{"compound": "wurtzite gallium nitride", "space_group": "P6_3mc, hexagonal", "system": "(Ca_{Ga} + As_{N}) complex, charge +2, spin 1/2, about C1 symmetry, nucleus: Ga with 3 N at 1.90 to 1.94 Å and 1 As at 2.38 Å, 2.38 Å from the atom with the most spin", "method": "PBEsol on HSE06 geometries", "⁶⁹Ga quadrupolar coupling constant CQ [MHz]": 29.6, "integrated spin magnetization in the atom's Voronoi volume [electrons]": 0.039}